First-principles data

formula	symmetry	case	functional	result
CaLa2Hg3	P4/mmm, No. 123	-	AM05	near-Fermi-level density of states (DOS, window half-width ≈ 0.2 eV) 0.901 states/eV per atom
Nb2Pt	I4/mcm, No. 140	-1.6% equibiaxial strain in (001)	r2SCAN+SOC	near-Fermi-level density of states (DOS, window half-width ≈ 0.2 eV) 0.855 states/eV per atom; elastic strain energy 12.98 meV/atom; average in-plane stress (σxx + σyy)/2 (tensile > 0) -7.431 GPa
MoCo3	Pm-3m, No. 221	-	WC	near-Fermi-level density of states (DOS, window half-width ≈ 0.2 eV) 0.916 states/eV per atom; mean carrier speed at the Fermi energy 2.323 10⁵ m/s; DOS spin polarization near EF -0.59 %; largest single-site spin moment (m_max) 0.155 μ_B
SrMgAu2Si2	P-3m1, No. 164	-	HSE06	near-Fermi-level density of states (DOS, window half-width ≈ 0.2 eV) 0.305 states/eV per atom; Voigt–Reuss–Hill shear modulus 41.57 GPa; E_Hill 105.9 GPa; c11 179.4 GPa; c12 63.16 GPa; c13 45.66 GPa